Computed values

At the DFT (PBEsol) level, TaMoGe2Si2 (space group Cm) shows a mean bond length between the Mo site and its 10 nearest neighbours of 2.676 Å. At the DFT (PBE) level, MoW3Si8 (space group C2/m) shows a mean bond length between the Mo site and its 10 nearest neighbours of 2.625 Å.